DFT results

According to r2SCAN+rVV10, Hf0.25Zr0.75O2:Al (Pca2₁, 6.25% cation-site substitution, 1.56% of O sites vacant for charge balance) (fully relaxed Zr23Hf7Al2O63 supercell, one special quasi-random structure) has a Bader charge of Al (average) of 2.59 e, a Bader charge of Zr (average) of 2.69 e, a Bader charge of Hf (average) of 2.73 e and a Bader charge of O (average) of -1.37 e.
At the r2SCAN+rVV10 level, layered hexagonal AlN co-doped with 16.7 cat% Mg and 16.7 cat% Hf, held flat (lattice-matched in plane to wurtzite (0001), biaxially strained by -1%, one SQS supercell (Al32Mg8Hf8N48)) shows a Bader charge of Al (average) of 2.52 e, a Bader charge of Mg (average) of 1.70 e, a Bader charge of Hf (average) of 2.31 e and a Bader charge of N (average) of -2.35 e.
At the r2SCAN+rVV10 level, rock salt Al0.75Sc0.25N with As on 8.33% of the anion sites (stress-free, one quasi-random Al36Sc12N44As4 cell) shows a Bader charge of Al (average) of 2.49 e, a Bader charge of Sc (average) of 1.88 e, a Bader charge of N (average) of -2.36 e and a Bader charge of As (average) of -2.10 e.
According to r2SCAN+rVV10, layered hexagonal AlN co-doped with 16.7 cat% Zn and 16.7 cat% Ti, held flat (lattice-matched in plane to wurtzite (0001), biaxially strained by -3%, one SQS supercell (Al32Zn8Ti8N48)) has a Bader charge of Al (average) of 2.52 e, a Bader charge of Zn (average) of 1.11 e, a Bader charge of Ti (average) of 2.02 e and a Bader charge of N (average) of -2.20 e.
At the r2SCAN+rVV10 level, layered hexagonal (held flat) AlN with Mg on 37.5% of the cation sites and W on 12.5% of the cation sites (stress-free, one quasi-random Al24Mg18W6N48 cell) shows a Bader charge of Al (average) of 2.51 e, a Bader charge of Mg (average) of 1.71 e, a Bader charge of W (average) of 2.47 e and a Bader charge of N (average) of -2.21 e.